Crystal, Symmetry, System, Theory, Remark, Result
tetragonal ScCuAu₄, P4/mmm, -, DFT-r2SCAN, -, spectral position of the reflectivity minimum 390 nm; reflectance at the dip 43 %
monoclinic K₂Cu₃As₄O₁₂, C2/m, -, r2SCAN+U, -, mean atoms-in-molecules (AIM) charge on K 0.88 e; mean atoms-in-molecules (AIM) charge on Cu 1.27 e; mean atoms-in-molecules (AIM) charge on As 2.28 e; mean atoms-in-molecules (AIM) charge on O -1.22 e
Sr5Ge2Si, I4/mcm, -, DFT-r2SCAN, -, Sr-4d N(E_F) per eV per Sr atom 0.20; Ge-4s N(E_F) per eV per Ge atom 0.007; Ge-4p N(E_F) per eV per Ge atom 0.38; Si-3p N(E_F) per eV per Si atom 0.073
rhombohedral Cr₃Mn₃Ni₁₆Si₇, R3m, -, DFT-r2SCAN, -, average Bader volume of Cr 11.9 Å^3; average Bader volume of Mn 11.8 Å^3; average Bader volume of Ni 11.8 Å^3; average Bader volume of Si 10.9 Å^3
rhombohedral Li₄Sc₃PuS₈, R3̄m, -, DFT-r2SCAN, -, magnitude of m_s(Pu) with SOC 4.43 μ_B; total spin magnetization with SOC 4.85 μB per formula unit
monoclinic MgCrF₅, C2/c, -, r2SCAN+U, elastically unstable, mass density 3.41 g/cm3
orthorhombic Ti₃AuN, Cmcm, -, DFT-r2SCAN, -, mean atoms-in-molecules (AIM) charge on Ti 1.34 e; mean atoms-in-molecules (AIM) charge on Au -2.06 e; mean atoms-in-molecules (AIM) charge on N -1.97 e
YCu3S3, R-3, -, DFT-r2SCAN, -, in-plane (ab) hole effective mass 0.56 m_0; c-axis hole effective mass 1.4 m_0
orthorhombic CuAs₄S₃Cl, Pbcm, -, r2SCAN+rVV10, -, electric field gradient (EFG) V_zz at copper nuclei -0.91 ×10²¹ V/m²; quadrupole asymmetry parameter for copper 0.55; unsigned quadrupole coupling constant (QCC) of Cu 4.82 MHz; highest NQR transition frequency for Cu 2.53 MHz; electric field gradient (EFG) V_zz at chlorine nuclei -7.79 ×10²¹ V/m²; quadrupole asymmetry parameter for chlorine 0.27
monoclinic Rb₂GaNp₃O₁₂, C2/m, -, r2SCAN+U, -, mean atoms-in-molecules (AIM) charge on Rb 0.92 e; mean atoms-in-molecules (AIM) charge on Ga 2.07 e; mean atoms-in-molecules (AIM) charge on Np 2.91 e; mean atoms-in-molecules (AIM) charge on O -1.05 e
hexagonal Sc₃IrGa₅, P6̄2m, 193Ir nuclear gamma resonance (NGR) spectrum, DFT-r2SCAN, -, Ir Mössbauer shift δ (w.r.t. Ir metal) 0.49 mm/s
monoclinic La₄AuTeSe₂, P2/m, -, r2SCAN+rVV10, -, Drude plasma energy ħΩ_p 2.58 eV; Fermi-surface rms average of v_F 3.12 ×10⁵ m/s; product of resistivity and mean free path 25.5 ×10⁻¹⁶ Ω m²; minimum plasma frequency 2.11 eV; maximum plasma frequency 3.11 eV; resistivity–mean free path product along the best axis 17.9 ×10⁻¹⁶ Ω m²
orthorhombic Y₃PtO, Cmcm, -, DFT-r2SCAN, -, small-sphere absorption in water over the 400–700 nm range 27 μm²/μm³; small-sphere absorption in water over the 700–1350 nm range 7.1 μm²/μm³
tetragonal Fr₂Sr₂BiSb, P4mm, -, r2SCAN+rVV10, -, 5p orbital population per Sb atom (occupied states) 4.9; Sb 5p-band center vs. VBM (occupied states) -0.58 eV
orthorhombic copper silver sulfide (AgCuS), Pnma, -, r2SCAN shifted to the HSE06 gap, -, computed onset energy in excess of the band gap E_g 0.14 eV; direct absorption edge (α = 10 μm⁻¹) 1.76 eV; direct contribution to the absorption coefficient at 589 nm 11 per μm; ideal solar cell efficiency for a 0.5 μm thick absorber with direct absorption only 29.3 %
tetragonal Ba₂Pt₄CuSn₃, P4̄m2, -, DFT-r2SCAN, -, worst-axis ρ_0λ 32.3 ×10⁻¹⁶ Ω m²